bare TiN(100) surface, reaction [C3H7O]* + MoCl5 → Cl* + [C3H7O]MoCl4 at a full inhibitor layer of isopropanol (bound by iPrOH → C3H7O* + ½ H2; 5.0 per nm²), supercell area of 1.78 nm² | rev-vdW-DF2//r2SCAN+rVV10 (remark: not checked against measurements; from a constrained structure, not a true saddle; the adsorbed precursor is ionized, so this holds only at about one per cell) | ETS − EIS, with the adsorbed state as initial state (IS) 2.93 eV
bare W(110), reaction HfCp2Me2 → Hf(C5H5)2Me* + Me* (HfCp2Me2 = bis(cyclopentadienyl)dimethylhafnium) at a full inhibitor layer of aniline (bound by aniline → C6H6N* + ½ H2; 2.7 per nm²), less one molecule per cell,, 1.48 nm² cell, gas at 10 Pa | transition-state theory on rev-vdW-DF2//r2SCAN+rVV10 (remark: not checked against measurements; a lower path may exist; the product can fall back, so it assumes a further step that takes 1 s; with estimated vibrations) | base-10 logarithm of the per-site net rate in s⁻¹ at 150 °C, assuming no competing reactions -6.4 | base-10 logarithm of the per-site net rate in s⁻¹ at 250 °C, assuming no competing reactions -8.3 | base-10 logarithm of the per-site net rate in s⁻¹ at 350 °C, assuming no competing reactions -9.6
a-HfO2 (6.7 OH/nm²), reaction Hf(NMe2)4 → HfC8H24N4(H)* (in which the surface's O-H bond parts, with what it took from the surface in brackets; Hf(NMe2)4 = tetrakis(dimethylamido)hafnium) at a full inhibitor layer of 1,2-ethanedithiol (bound by ethanedithiol + OH* → C2H5S2* + H2O; 3.3 per nm²), less one molecule per cell,, supercell area of 1.19 nm² | HSE06-D3(BJ)//r2SCAN+rVV10 (remark: not checked against measurements; from a constrained structure, not a true saddle; one patch of a glass that a learned potential made) | energy of the transition state with respect to the separated reactants -1.33 eV
Ru(0001), with a quarter layer of O in hcp hollows (2×2), reaction Ru(EtCp)2 → C14H17Ru* + H* (by C-H scission, on the surface's metal atoms; Ru(EtCp)2 = bis(ethylcyclopentadienyl)ruthenium) at a full inhibitor layer of aniline (bound by aniline → C6H6N* + ½ H2; 4.0 per nm²), 1.76 nm² cell | r2SCAN+rVV10 | TS bond length of the reacting C–H pair 1.50 angstrom | TS bond length of the reacting H–Ru pair 2.11 angstrom | TS bond length of the reacting C–Ru pair 2.44 angstrom
SiOCH model surface of methylated a-SiO2 (2.8 Si-CH3/nm², 1.4 OH/nm²), reaction [C2H3O2]* + Ru(C6H6)(chd) → [C2H3O2]Ru(C6H6)* + chd (Ru(C6H6)(chd) = (benzene)(1,3-cyclohexadiene)ruthenium) at a full inhibitor layer of acetic acid (bound by AcOH + OH* → C2H3O2* + H2O; 0.7 per nm²), 1.45 nm² supercell, gas pressure 10 Pa | transition-state theory on rev-vdW-DF2//r2SCAN+rVV10 (remark: not checked against measurements; from a constrained structure, not a true saddle; one patch of a glass that a learned potential made; the products lie above the transition state; the separated products may be too high; the slab may have a lower form; with estimated vibrations) | base-10 logarithm of the per-site net rate in s⁻¹ at 150 °C, assuming no competing reactions -34.3 | base-10 logarithm of the per-site net rate in s⁻¹ at 250 °C, assuming no competing reactions -27.6 | base-10 logarithm of the per-site net rate in s⁻¹ at 350 °C, assuming no competing reactions -23.4
clean (100) facet of Cu, reaction Ru(tmm)(CO)3 → Ru(tmm)(CO)2* + CO* (Ru(tmm)(CO)3 = tricarbonyl(trimethylenemethane)ruthenium) at a full inhibitor layer of butanethiol (bound by BuSH → C4H9S* + ½ H2; 5.9 per nm²), supercell area of 1.01 nm² | optB88-vdW//r2SCAN+rVV10 (remark: not checked against measurements; a higher saddle may lie on the way; a surface atom is drawn up, over an unknown barrier; an unconfirmed saddle) | energy of the transition state with respect to the separated reactants 2.31 eV | ETS − EIS, with the adsorbed state as initial state (IS) 2.79 eV | inhibitor-induced shift in transition-state energy (inhibited minus uninhibited surface, each at its best site) 2.78 eV